Computed values

Calculations on a (010)-oriented slab of ruthenium ditelluride (thickness ~13 Å, S replacing the outermost Te atoms) with GGA-PBEsol yield a conduction band minimum below the vacuum level of 4.79 eV.